DFT results

| formula | space group | theory | result |
|---|---|---|---|
| ZnMnS2 | P3m1 | r2SCAN and HSE06 | elastic tensor component C11 101 GPa; elastic tensor component C12 50.3 GPa; elastic tensor component C13 47.7 GPa; elastic tensor component C33 127 GPa; elastic tensor component C44 20.7 GPa; elastic tensor component C14 -0.5 GPa |
| Zn3TeSe2 | Cc, no. 9 | r2SCAN+rVV10 and r2SCAN | elastic tensor component C11 107 GPa; elastic tensor component C12 43.5 GPa; elastic tensor component C13 35.9 GPa; elastic tensor component C22 106 GPa; elastic tensor component C23 36.2 GPa; elastic tensor component C33 113 GPa |
| SrZrO3 | P4mm | r2SCAN | elastic tensor component C11 306 GPa; elastic tensor component C12 84.6 GPa; elastic tensor component C13 92.9 GPa; elastic tensor component C33 223 GPa; elastic tensor component C44 49.7 GPa; elastic tensor component C66 80.4 GPa |
| Hf3SnO8 | P2, no. 3 | r2SCAN | elastic tensor component C46 -3.7 GPa |
| V3Si2O8 | Pc | r2SCAN+U and HSE06 | elastic tensor component C46 -14.6 GPa |
| NaBa4CuO4(CO3)2 | I-42m, no. 121 | r2SCAN | elastic tensor component C11 147 GPa; elastic tensor component C12 49.5 GPa; elastic tensor component C13 40.3 GPa; elastic tensor component C33 139 GPa; elastic tensor component C44 19.9 GPa; elastic tensor component C66 52.1 GPa |
| ordered HfSe1.5S1.5 | Pm, no. 6 | r2SCAN+rVV10 and r2SCAN | elastic tensor component C46 1.4 GPa |
| Bi3TiSbO9 | P21, no. 4 | r2SCAN | elastic tensor component C46 3.0 GPa |
| Li2VO(SO4)2 | I4cm | r2SCAN+U and HSE06 | elastic tensor component C11 124 GPa; elastic tensor component C12 57.7 GPa; elastic tensor component C13 21.0 GPa; elastic tensor component C33 43.0 GPa; elastic tensor component C44 14.0 GPa; elastic tensor component C66 69.2 GPa |
| Cu3NbTe2Se2 | Cmm2, no. 35 | r2SCAN+rVV10 and r2SCAN | elastic tensor component C44 23.3 GPa; elastic tensor component C55 21.8 GPa; elastic tensor component C66 29.0 GPa |
| YBO2Te | Cmc21, no. 36 | r2SCAN | elastic tensor component C11 113 GPa; elastic tensor component C12 13.0 GPa; elastic tensor component C13 13.8 GPa; elastic tensor component C22 54.8 GPa; elastic tensor component C23 22.2 GPa; elastic tensor component C33 173 GPa |
| Sr2ScAlO5 | Ima2, no. 46 | r2SCAN | elastic tensor component C44 76.3 GPa; elastic tensor component C55 54.5 GPa; elastic tensor component C66 68.9 GPa |
| SiTe | Cmc21, no. 36 | r2SCAN+rVV10 and r2SCAN | elastic tensor component C11 113 GPa; elastic tensor component C12 21.0 GPa; elastic tensor component C13 5.0 GPa; elastic tensor component C22 27.3 GPa; elastic tensor component C23 6.4 GPa; elastic tensor component C33 102 GPa |
| BeCdGe2P4 | I-4 | r2SCAN | elastic tensor component C16 0.7 GPa |
| In2S5 | Cc, no. 9 | r2SCAN+rVV10 and r2SCAN | elastic tensor component C46 -1.3 GPa |
| Ba2YScO5 | Cmc21, no. 36 | r2SCAN | elastic tensor component C11 169 GPa; elastic tensor component C12 69.6 GPa; elastic tensor component C13 34.3 GPa; elastic tensor component C22 209 GPa; elastic tensor component C23 81.6 GPa; elastic tensor component C33 64.0 GPa |